Calculated properties

Sr4CuTa3O12 [P21/c] by r²SCAN → magnetic moment 0.00 μ_B/atom
Au₂Ca₃Ba₃Si [P6̄2m, #189] by r²SCAN → magnetic moment 0.00 μ_B/atom
CuNb₃Hf₂Si₃ [Pnma, #62] by r²SCAN → magnetic moment 0.00 μ_B/atom
IrMg [P6₃/mmc, #194] by r²SCAN (remark: the magnetic order is undecided) → magnetic moment 0.19 μ_B/atom
Zn₃HgSi₂₁P₃ [P3̄m1, #164] by r2SCAN+rVV10 → magnetic moment 0.00 μ_B/atom
AlZn₂AgTe₄ [Pmn2₁, #31] by r²SCAN → magnetic moment 0.00 μ_B/atom
Ga₃Ag₂As₄ [P4̄m2, #115] by r²SCAN → magnetic moment 0.00 μ_B/atom
SnGa₂MgN₄ [I4̄, #82] by r²SCAN → magnetic moment 0.00 μ_B/atom
TcIn₃₀TlO₃₂ [P4mm, #99] by r²SCAN (remark: the magnetic order is undecided) → magnetic moment 0.06 μ_B/atom
Pt₂Ni₁₁B₁₂ [C2/m, #12] by r²SCAN → magnetic moment 0.00 μ_B/atom
Ga₅Hg₄KS₁₂ [P1, #1] by r²SCAN → magnetic moment 0.00 μ_B/atom
Na₂LaO₅P [Pna2₁, #33] by GGA-PBEsol → magnetic moment 0.00 μ_B/atom